DFT results

r²SCAN run on YAG (Y3Al5O12) (Ia-3d), As-for-Al substitution, site 16a, first coordination shell 6 × O, average site–O distance 1.92 Å finished: shortest As–O bond length, q = +2 = 1.84 angstrom, displacement of As from the lattice site in charge state +2 = 0.00 angstrom, shortest As–O bond length, q = 0 = 2.09 angstrom, displacement of As from the lattice site in charge state 0 = 0.01 angstrom
HSE06 run on rutile SnO2, As interstitial finished: shortest As–O bond length, q = +5 = 1.77 angstrom
r²SCAN run on rutile GeO2 (P42/mnm), As-for-O substitution finished: shortest As–O bond length, q = +5 = 1.78 angstrom, displacement of As from the lattice site in charge state +5 = 1.31 angstrom, shortest As–O bond length, q = +3 = 1.82 angstrom, displacement of As from the lattice site in charge state +3 = 1.14 angstrom, shortest As–O bond length, q = +1 = 1.99 angstrom, displacement of As from the lattice site in charge state +1 = 0.70 angstrom
r²SCAN run on HfO2 (P42/nmc), As on O's site finished: shortest As–O bond length, q = +7 = 1.77 angstrom, displacement of As from the lattice site in charge state +7 = 1.67 angstrom, shortest As–O bond length, q = +5 = 1.78 angstrom, displacement of As from the lattice site in charge state +5 = 1.57 angstrom, shortest As–O bond length, q = +1 = 1.94 angstrom, displacement of As from the lattice site in charge state +1 = 0.46 angstrom
HSE06 run on alpha-Al2O3 (R-3c), As on Al's site finished: shortest As–O bond length, q = +2 = 1.79 angstrom, displacement of As from the lattice site in charge state +2 = 0.07 angstrom, shortest As–O bond length, q = 0 = 2.01 angstrom, displacement of As from the lattice site in charge state 0 = 0.10 angstrom, shortest As–O bond length, q = -1 = 1.97 angstrom, displacement of As from the lattice site in charge state -1 = 0.62 angstrom
HSE06 run on cubic Sc2O3, As-for-O substitution finished: shortest As–O bond length, q = +1 = 1.89 angstrom, displacement of As from the lattice site in charge state +1 = 0.86 angstrom, shortest As–Sc bond length, q = -1 = 2.37 angstrom, displacement of As from the lattice site in charge state -1 = 0.53 angstrom
HSE06 run on rutile TiO2 (P42/mnm), As-for-Ti substitution finished: shortest As–O bond length, q = +1 = 1.83 angstrom, displacement of As from the lattice site in charge state +1 = 0.00 angstrom, shortest As–O bond length, q = -1 = 2.04 angstrom, displacement of As from the lattice site in charge state -1 = 0.02 angstrom
HSE06 run on ZnInGaO4 (R3m), As-for-In substitution (remark: this charge state isn't settled) finished: shortest As–O bond length, q = +2 = 1.88 angstrom, displacement of As from the lattice site in charge state +2 = 0.01 angstrom, shortest As–O bond length, q = 0 = 2.11 angstrom, displacement of As from the lattice site in charge state 0 = 0.03 angstrom
HSE06 run on wurtzite BeO (P63mc), As interstitial (remark: this charge state isn't settled) finished: shortest As–O bond length, q = +5 = 1.78 angstrom, shortest As–O bond length, q = +3 = 1.79 angstrom, shortest As–O bond length, q = +1 = 1.82 angstrom, shortest As–O bond length, q = 0 = 1.77 angstrom, shortest As–O bond length, q = -1 = 1.83 angstrom
DD-RSH-CAM run on cubic Y2O3, As-for-Y substitution, site 8a, first coordination shell 6 × O, average site–O distance 2.28 Å finished: shortest As–O bond length, q = +2 = 1.88 angstrom, displacement of As from the lattice site in charge state +2 = 0.00 angstrom, shortest As–O bond length, q = 0 = 1.82 angstrom, displacement of As from the lattice site in charge state 0 = 0.47 angstrom, shortest As–O bond length, q = -2 = 2.12 angstrom, displacement of As from the lattice site in charge state -2 = 1.00 angstrom
HSE06 run on ZrSiO4 (I41/amd), As-for-O substitution finished: shortest As–O bond length, q = +5 = 1.79 angstrom, displacement of As from the lattice site in charge state +5 = 1.43 angstrom, shortest As–O bond length, q = +3 = 1.83 angstrom, displacement of As from the lattice site in charge state +3 = 1.18 angstrom, shortest As–O bond length, q = +1 = 1.91 angstrom, displacement of As from the lattice site in charge state +1 = 0.83 angstrom
HSE06 run on sinoite (Si2ON2), As-for-Si substitution finished: shortest As–O bond length, q = +1 = 1.70 angstrom, displacement of As from the lattice site in charge state +1 = 0.02 angstrom, shortest As–N bond length, q = -1 = 1.89 angstrom, displacement of As from the lattice site in charge state -1 = 0.38 angstrom, shortest As–N bond length, q = -3 = 1.94 angstrom, displacement of As from the lattice site in charge state -3 = 0.63 angstrom
r²SCAN run on polar orthorhombic ZrO2, As-for-Zr substitution finished: shortest As–O bond length, q = +1 = 1.80 angstrom, displacement of As from the lattice site in charge state +1 = 0.29 angstrom, shortest As–O bond length, q = -1 = 1.84 angstrom, displacement of As from the lattice site in charge state -1 = 0.37 angstrom
DD-RSH-CAM run on ferroelectric LiNbO3 (R3c), As interstitial (remark: the guest may have taken a host atom's site) finished: shortest As–O bond length, q = +5 = 1.80 angstrom, shortest As–O bond length, q = +3 = 1.81 angstrom, shortest As–O bond length, q = +2 = 1.81 angstrom
DD-RSH-CAM run on HfZrO4 (Cmmm), interstitial As finished: shortest As–O bond length, q = +5 = 1.76 angstrom, shortest As–O bond length, q = -1 = 2.02 angstrom, shortest As–Hf bond length, q = -3 = 2.59 angstrom, shortest As–Hf bond length, q = -4 = 2.57 angstrom, shortest As–Hf bond length, q = -5 = 2.54 angstrom
HSE06 run on wurtzite ZnO, As-for-O substitution finished: shortest As–O bond length, q = +3 = 1.82 angstrom, displacement of As from the lattice site in charge state +3 = 1.31 angstrom, shortest As–Zn bond length, q = +1 = 2.34 angstrom, displacement of As from the lattice site in charge state +1 = 0.13 angstrom, shortest As–Zn bond length, q = 0 = 2.29 angstrom, displacement of As from the lattice site in charge state 0 = 0.10 angstrom